{"compound": "Zr3Ga", "space_group": "Pm-3m", "system": "on the lattice of Zr3Sn", "method": "r²SCAN", "average nearest-neighbor distance [Å]": 3.159, "⟨dNN⟩ (Ga site, 12-fold coordination) [Å]": 3.159}
{"compound": "tetragonal KLiAgVTe₄", "space_group": "I4̄, No. 82", "system": "cell parameters taken from KNaLiVTe₄", "method": "r²SCAN", "average nearest-neighbor distance [Å]": 2.781, "⟨dNN⟩ (Ag site, 4-fold coordination) [Å]": 2.894}
{"compound": "monoclinic CsRbAu₂Te₂Se₄", "space_group": "C2, No. 5", "system": "+1% strain along the [100] axis, no transverse cell relaxation", "method": "r²SCAN", "average nearest-neighbor distance [Å]": 2.690, "shortest center-to-vertex distance in the Rb coordination polyhedron [Å]": 3.557, "longest Rb bond length in the first coordination shell [Å]": 4.003}
{"compound": "monoclinic Cu₃Si₂", "space_group": "C2/m, No. 12", "system": "cell parameters taken from Cu₃Ga₂", "method": "PBEsol", "average nearest-neighbor distance [Å]": 2.562, "⟨dNN⟩ (Si site, 12-fold coordination) [Å]": 2.622}
{"compound": "orthorhombic ordered Ga₀.₇₅Al₀.₂₅Sb", "space_group": "Amm2, No. 38", "system": "+2.4% strain along the [001] axis, no transverse cell relaxation", "method": "HSE06", "average nearest-neighbor distance [Å]": 2.681, "shortest center-to-vertex distance in the Ga coordination polyhedron [Å]": 2.679, "longest Ga bond length in the first coordination shell [Å]": 2.685}
{"compound": "orthorhombic V₂Cu", "space_group": "Fmmm, No. 69", "system": "cell parameters taken from V₂Pd", "method": "PBEsol", "average nearest-neighbor distance [Å]": 2.590, "⟨dNN⟩ (Cu site, 12-fold coordination) [Å]": 2.700}
{"compound": "ScIn2N3", "space_group": "P3m1", "system": "+2% biaxial strain in the (0001) plane, other dimensions held", "method": "r²SCAN", "average nearest-neighbor distance [Å]": 2.155, "shortest center-to-vertex distance in the In coordination polyhedron [Å]": 2.181, "longest In bond length in the first coordination shell [Å]": 2.200}
{"compound": "orthorhombic Ti₄CN₃", "space_group": "Pmmm, No. 47", "system": "cell parameters taken from Hf₄CN₃", "method": "r²SCAN", "average nearest-neighbor distance [Å]": 2.253, "⟨dNN⟩ (Ti site, 6-fold coordination) [Å]": 2.272}
{"compound": "rhombohedral Ir₄NiSi₂", "space_group": "R3̄m, No. 166", "system": "(0001)-plane biaxial strain: +4.5%, cell clamped out of plane", "method": "r²SCAN", "average nearest-neighbor distance [Å]": 2.462, "shortest center-to-vertex distance in the Ni coordination polyhedron [Å]": 2.485, "longest Ni bond length in the first coordination shell [Å]": 2.566}
{"compound": "tetragonal NaBaSeF", "space_group": "P4/nmm, No. 129", "system": "cell parameters taken from NaBaTeF", "method": "r²SCAN", "average nearest-neighbor distance [Å]": 2.861, "⟨dNN⟩ (Se site, 4-fold coordination) [Å]": 2.991}
{"compound": "Ga2STe2", "space_group": "I41md", "system": "on the lattice of In2STe2", "method": "HSE06", "average nearest-neighbor distance [Å]": 2.454, "average distance from the Ga site to its first coordination shell [Å]": 2.289}
{"compound": "tetragonal Au₂ZnSnS₄", "space_group": "I4̄2m, No. 121", "system": "cell parameters taken from Ag₂ZnSnS₄", "method": "r²SCAN", "average nearest-neighbor distance [Å]": 2.418, "⟨dNN⟩ (Au site, 4-fold coordination) [Å]": 2.525}
{"compound": "4H-silicon carbide", "system": "applied [0001]–[11̄00] shear of +3%", "method": "HSE06", "average nearest-neighbor distance [Å]": 1.874, "shortest center-to-vertex distance in the C coordination polyhedron [Å]": 1.871, "longest C bond length in the first coordination shell [Å]": 1.894}
{"compound": "tetragonal ScGa₂AlN₄", "space_group": "P4̄m2, No. 115", "system": "(110)-plane biaxial strain: -3%, cell clamped out of plane", "method": "r²SCAN", "average nearest-neighbor distance [Å]": 1.918, "shortest center-to-vertex distance in the N coordination polyhedron [Å]": 1.868, "longest N bond length in the first coordination shell [Å]": 2.033}
{"compound": "wurtzite zinc sulphide", "system": "applied [0001]–[112̄0] shear of +4.5%", "method": "r²SCAN", "average nearest-neighbor distance [Å]": 2.328, "shortest center-to-vertex distance in the S coordination polyhedron [Å]": 2.328, "longest S bond length in the first coordination shell [Å]": 2.342}
{"compound": "tetragonal Bi₃S₃O₂", "space_group": "I4/mmm, No. 139", "system": "(001)-plane biaxial strain: +2.4%, cell clamped out of plane", "method": "r2SCAN+D3(BJ)", "average nearest-neighbor distance [Å]": 2.424, "shortest center-to-vertex distance in the Bi coordination polyhedron [Å]": 2.361, "longest Bi bond length in the first coordination shell [Å]": 2.868}
{"compound": "rhombohedral CsAcSeTe", "space_group": "R3m, No. 160", "system": "-2.4% strain along the [0001] axis, no transverse cell relaxation", "method": "HSE06", "average nearest-neighbor distance [Å]": 3.328, "shortest center-to-vertex distance in the Te coordination polyhedron [Å]": 3.324, "longest Te bond length in the first coordination shell [Å]": 3.324}
{"compound": "tetragonal ordered In₀.₈Al₀.₂Sb", "space_group": "I4̄m2, No. 119", "system": "applied [110]–[001] shear of +2.25%", "method": "r²SCAN", "average nearest-neighbor distance [Å]": 2.785, "shortest center-to-vertex distance in the In coordination polyhedron [Å]": 2.819, "longest In bond length in the first coordination shell [Å]": 2.842}
{"compound": "Au2Cu", "space_group": "Immm", "system": "on the lattice of Au2Ag", "method": "r²SCAN", "average nearest-neighbor distance [Å]": 2.841, "⟨dNN⟩ (Cu site, 12-fold coordination) [Å]": 2.904}
{"compound": "CsPbCl3", "space_group": "R-3c", "system": "on the lattice of CsPbBr3", "method": "HSE06", "average nearest-neighbor distance [Å]": 3.164, "⟨dNN⟩ (Cl site, 2-fold coordination) [Å]": 2.979}
{"compound": "CuAu-ordered GaAlN2", "space_group": "P-4m2", "system": "+2.25% shear strain between [100] and [001]", "method": "r²SCAN", "average nearest-neighbor distance [Å]": 1.900, "shortest center-to-vertex distance in the Al coordination polyhedron [Å]": 1.883, "longest Al bond length in the first coordination shell [Å]": 1.900}
{"compound": "HfIr2Si2", "space_group": "I4/mmm", "system": "on the lattice of HfNi2Si2", "method": "r²SCAN", "average nearest-neighbor distance [Å]": 2.345, "⟨dNN⟩ (Ir site, 4-fold coordination) [Å]": 2.288}
{"compound": "orthorhombic YSc₂GaN₄", "space_group": "Pmmm, No. 47", "system": "cell parameters taken from YSc₂InN₄", "method": "HSE06", "average nearest-neighbor distance [Å]": 2.261, "⟨dNN⟩ (Ga site, 6-fold coordination) [Å]": 2.257}
{"compound": "orthorhombic gadolinium scandate", "system": "+3% strain along the [100] axis, no transverse cell relaxation", "method": "PBEsol", "average nearest-neighbor distance [Å]": 2.131, "shortest center-to-vertex distance in the Sc coordination polyhedron [Å]": 2.095, "longest Sc bond length in the first coordination shell [Å]": 2.142}
{"compound": "rhombohedral NaGdSe₂", "space_group": "R3̄m, No. 166", "system": "(0001)-plane biaxial strain: -2.4%, cell clamped out of plane", "method": "PBEsol", "average nearest-neighbor distance [Å]": 2.867, "shortest center-to-vertex distance in the Na coordination polyhedron [Å]": 2.950, "longest Na bond length in the first coordination shell [Å]": 2.950}
{"compound": "SrGa2Se2Te2", "space_group": "Cccm", "system": "on the lattice of BaGa2Se2Te2", "method": "r²SCAN", "average nearest-neighbor distance [Å]": 2.646, "⟨dNN⟩ (Sr site, 8-fold coordination) [Å]": 3.509}
{"compound": "gray tin (tin)", "system": "(001)-plane biaxial strain: +4.5%, cell clamped out of plane", "method": "r²SCAN", "average nearest-neighbor distance [Å]": 2.930, "shortest center-to-vertex distance in the Sn coordination polyhedron [Å]": 2.930, "longest Sn bond length in the first coordination shell [Å]": 2.930}
{"compound": "cubic Hf₃TiCN₃", "space_group": "Pm3̄m, No. 221", "system": "cell parameters taken from Hf₃ZrCN₃", "method": "r²SCAN", "average nearest-neighbor distance [Å]": 2.285, "⟨dNN⟩ (Ti site, 6-fold coordination) [Å]": 2.285}
{"compound": "tetragonal TiTa₂W", "space_group": "P4/mmm, No. 123", "system": "cell parameters taken from TiTa₂Cr", "method": "r²SCAN", "average nearest-neighbor distance [Å]": 2.739, "⟨dNN⟩ (W site, 8-fold coordination) [Å]": 2.720}
{"compound": "orthorhombic TiNb₂Co", "space_group": "Imm2, No. 44", "system": "cell parameters taken from TiMo₂Co", "method": "r²SCAN", "average nearest-neighbor distance [Å]": 2.591, "average distance from the Nb site to its first coordination shell [Å]": 2.780}
{"compound": "orthorhombic NbPt₂", "space_group": "Immm, No. 71", "system": "(001)-plane biaxial strain: +1.6%, cell clamped out of plane", "method": "r²SCAN", "average nearest-neighbor distance [Å]": 2.817, "shortest center-to-vertex distance in the Nb coordination polyhedron [Å]": 2.841, "longest Nb bond length in the first coordination shell [Å]": 2.856}
{"compound": "rhombohedral CsIBr₆", "space_group": "R3̄m, No. 166", "system": "cell parameters taken from CsICl₆", "method": "r²SCAN", "average nearest-neighbor distance [Å]": 2.783, "average distance from the Br site to its first coordination shell [Å]": 2.664}